r²SCAN run on trigonal CaBa2O3 (P-3m1) finished: total magnetic moment per atom = 0.00 μ_B/atom
r²SCAN run on dolomite-type SrSnB2O6 finished: total magnetic moment per atom = 0.00 μ_B/atom
HSE06 run on orthorhombic NbSiO4 (Pmmn) finished: total magnetic moment per atom = 0.00 μ_B/atom
HSE06 run on monoclinic Ti2Rb2O5 (C2/m) finished: total magnetic moment per atom = 0.00 μ_B/atom
r²SCAN run on monoclinic Zn3BaLi9 (C2/m) (remark: the magnetic order is undecided) finished: total magnetic moment per atom = 0.06 μ_B/atom
r²SCAN run on cubic Pd6AgTbO8 (Pm-3) (remark: 4f moments left out) finished: total magnetic moment per atom = 0.00 μ_B/atom
HSE06 run on tetragonal SnHgCuAgTe4 (I-4) finished: total magnetic moment per atom = 0.00 μ_B/atom
HSEsol run on monoclinic Ga2Au2Te3Se (C2) finished: total magnetic moment per atom = 0.00 μ_B/atom
r²SCAN run on monoclinic Fe6Ge5 (C2/m) finished: total magnetic moment per atom = 1.15 μ_B/atom
HSE06+D3 run on Er3Ga5O12 (Ia-3d) (remark: 4f moments left out) finished: total magnetic moment per atom = 0.00 μ_B/atom
r²SCAN run on tetragonal CuIr4 (I4/m) finished: total magnetic moment per atom = 0.00 μ_B/atom
r²SCAN run on M6C-type Fe3W3C finished: total magnetic moment per atom = 1.09 μ_B/atom
r²SCAN run on PmZn3 (P63/mmc) (remark: 4f moments left out) finished: total magnetic moment per atom = 0.00 μ_B/atom
r2SCAN+rVV10 run on K2PtS2 (Immm) finished: total magnetic moment per atom = 0.00 μ_B/atom
r2SCAN+rVV10 run on tetragonal GaCu2BS4 (I-4) finished: total magnetic moment per atom = 0.00 μ_B/atom
r²SCAN run on tetragonal VLiAs (P4/nmm) finished: total magnetic moment per atom = 0.00 μ_B/atom
r2SCAN+rVV10 run on cubic GaBa3O (Pm-3m) finished: total magnetic moment per atom = 0.15 μ_B/atom
HSE06+D3 run on Cu2ZnIn2S5 (Cm) finished: total magnetic moment per atom = 0.00 μ_B/atom
r2SCAN+U+rVV10 run on VSCl (C2/m) finished: total magnetic moment per atom = 0.67 μ_B/atom
HSE06 run on LaAgOTe (P4/nmm) finished: total magnetic moment per atom = 0.00 μ_B/atom
HSE06+D3 run on hexagonal WS2 (P63/mmc) finished: total magnetic moment per atom = 0.00 μ_B/atom
r²SCAN run on hexagonal TlPdLa (P-62m) finished: total magnetic moment per atom = 0.00 μ_B/atom
r²SCAN run on cubic Al3Fe20B6 (Fm-3m) finished: total magnetic moment per atom = 1.65 μ_B/atom
r²SCAN run on AlTa2O6 (P42/mnm) finished: total magnetic moment per atom = 0.00 μ_B/atom
r²SCAN run on RbSr2BiO5 (Immm) finished: total magnetic moment per atom = 0.00 μ_B/atom
GGA-PBEsol run on hexagonal Sc5As4Te (P63/mmc) finished: total magnetic moment per atom = 0.00 μ_B/atom
r²SCAN run on hexagonal BiAgSr (P63/mmc) finished: total magnetic moment per atom = 0.00 μ_B/atom
HSE06 run on CaTe (F-43m) finished: total magnetic moment per atom = 0.00 μ_B/atom
r2SCAN+rVV10 run on monoclinic Cd2Ba2As3 (C2/m) finished: total magnetic moment per atom = 0.00 μ_B/atom
r²SCAN run on L21 AlMnRh2 finished: total magnetic moment per atom = 0.00 μ_B/atom
r²SCAN run on monoclinic Ga3Fe2Mn4 (C2/m) (remark: the magnetic order is undecided) finished: total magnetic moment per atom = 0.65 μ_B/atom
r²SCAN run on rhombohedral Hf3MgN4 (R-3m) finished: total magnetic moment per atom = 0.00 μ_B/atom